Crystal & Space group & System & Functional & Remark & Change in the fault energy per 1% of sites (estimated for a dilute random solution) [mJ/m²] \\
\hline
rhenium & P6$_3$/mmc & Fe on Re's site at the I2 stacking fault on (0001) & r2SCAN meta-GGA & this method missed its lab check & -5.5 \\